Computed values

When Ta2Nb2Ir5 [Immm] is calculated with MACE-MPA-0 (machine-learned potential), the formation energy is -0.5 eV/atom. We ran LAK on Zn4Hf3SnO12 [P-1] (remark: doubtful: it includes the strain energy of another functional's geometry) and found that its formation energy is -2.7 eV/atom. We ran mBEEF on Nb3CoRu2Si3 [Amm2] (remark: doubtful: it includes the strain energy of another functional's geometry) and found that its formation energy is -0.6 eV/atom. We ran rev-vdW-DF2 on B19 VPt [Pmma] (remark: doubtful: it includes the strain energy of another functional's geometry) and found that its formation energy is -0.6 eV/atom. We ran GGA-PBEsol on Ti4Co3IrRh4 [P2/c] and found that its formation energy is -0.5 eV/atom. When Co4Al3Ga5 [P-43m] is calculated with r²SCAN, the formation energy is -0.2 eV/atom. When a two-dimensional crystal of MnCoO4 [C2/m] (1 ML) is calculated with rVV10, the formation energy is -1.3 eV/atom. When La2PbI2 [R-3m] is calculated with LDA, the formation energy is -1.3 eV/atom. We ran PET-OMAD-S (machine-learned potential) on Hf5Ti2C3N4 [R3m] and found that its formation energy is -1.5 eV/atom. When Na4GaI5 [C2/m] is calculated with r²SCAN+SOC (remark: doubtful: it includes the strain energy of another functional's geometry), the formation energy is -1.3 eV/atom. When NaLi2Ba3SbBi2 [Amm2] is calculated with GGA-PBEsol, the formation energy is -0.8 eV/atom. When Au5Cu3Ni [Fmm2] is calculated with r²SCAN (remark: doubtful: it includes the strain energy of another functional's geometry), the formation energy is 0.0 eV/atom.